* gas-phase reaction TiCpH(OMe)2 → TiCp(OMe) + MeOH: ωB97M(2)//PBE0-D3(BJ) (remark: not checked against measurements; the saddle lies below the separated products; the products need a change of spin) one-step enthalpic barrier at 298 K 227.2 kJ mol⁻¹
* gas-phase reaction GaEt3 + HF → GaEt2F + C2H6: PBE0-D3(BJ) (remark: not checked against measurements; the barrier from the reactants' complex may be much higher) enthalpy of activation at 298 K (one step, relative to separated reactants) 4.4 kJ mol⁻¹, ΔS‡ (298 K, 1 bar), one step, relative to separated reactants -142 J/(mol K)
* gas-phase reaction TaF4(NMe2) → TaHF4 + MeN=CH2: r²SCAN-D4//PBE0-D3(BJ) (remark: not checked against measurements; the saddle lies below the separated products) one-step enthalpic barrier at 298 K 182.8 kJ mol⁻¹
* gas-phase reaction SiH3(OSiMe3) → SiH2 + SiMe3(OH): PBE0-D3(BJ) (remark: not checked against measurements; the saddle lies below the separated products) one-step enthalpic barrier at 298 K 319.0 kJ mol⁻¹, ΔS^‡ for one step at 298 K, 1 bar -2 J/(mol K)
* the gas-phase protolysis Mo(CH2CHCH2)Cp(CO)2 + CH3OH → Mo(CH2CHCH2)(CH3O)(CO)2 + CpH: r²SCAN-D4//ωB97X-D3(BJ) (remark: the same calculation in ωB97M-V missed its lab check on activation energies; the saddle lies below the separated products; part of the path wasn't followed, so the barrier may be higher) enthalpy of the singlet transition state relative to the separated reactants at 298 K 113.8 kJ mol⁻¹
* the gas-phase reaction TeH(OtBu) → TeH(OH) + Me2C=CH2: r²SCAN-D4//PBE0-D3(BJ) (remark: not checked against measurements) one-step enthalpic barrier at 298 K 188.4 kJ mol⁻¹
* gas-phase ligand-exchange reaction WOCl$_4$ + Zn(C$_2$H$_5$)$_2$ → WO(C$_2$H$_5$)Cl$_3$ + Zn(C$_2$H$_5$)Cl: r²SCAN-D4//ωB97X-D3(BJ) (ωB97X-V for some structures) (remark: not checked against measurements) enthalpy of the singlet transition state relative to the separated reactants at 298 K -25.7 kJ mol⁻¹
* gas-phase reaction Ru(C2H5)Cp(CO) + HOSiH2OSiH2OH → RuH(OSiH2OSiH2OH)(C2H5)Cp(CO), second reactant: a molecular model of a pair of neighbouring silanols; surface modeled: silica: r²SCAN-D4//ωB97X-D3(BJ) (remark: not checked against measurements; a proton relay through the neighboring OH wasn't searched, and can be far lower) enthalpy of the singlet transition state relative to the separated reactants at 298 K 46.2 kJ mol⁻¹
* gas-phase reaction C6H5NH2 + Si(OCH3)(OSiH3)3 → CH3OH + Si(OSiH3)3(NHC6H5), second reactant: a molecular model of a methoxy group; surface modeled: silica: PW6B95-D3(BJ)//ωB97X-D3(BJ) (remark: not checked against measurements) enthalpy of the singlet transition state relative to the separated reactants at 298 K 117.2 kJ mol⁻¹
* gas-phase reaction Sr(Me-amd)2 + H2O → Sr(OH)(Me-amd) + HMe-amd, Me-amd: N,N'-dimethylacetamidinato: CCSD(T)//PBE0-D3(BJ) (remark: not checked against measurements; the saddle lies below the separated products; the reactants first form a complex; the barrier from the reactants' complex may be much higher) enthalpy of activation at 298 K (one step, relative to separated reactants) -68.5 kJ mol⁻¹
* gas-phase silylation Ni(CH2CHCH2)Cp + Si2H6 → Ni(SiH3)Cp + SiH3CH2CHCH2: PW6B95-D3(BJ)//ωB97X-D3(BJ) (remark: not checked against measurements; the saddle lies below the separated products) enthalpy of the singlet transition state relative to the separated reactants at 298 K 52.5 kJ mol⁻¹
* vapor-phase conversion of Mo(CO)5 into MoH(CH3O)(CO)5 via CH3OH oxidative addition: PW6B95-D3(BJ)//ωB97X-D3(BJ) (remark: the same calculation in ωB97M-V missed its lab check on activation energies) enthalpy of the singlet transition state relative to the separated reactants at 298 K 105.1 kJ mol⁻¹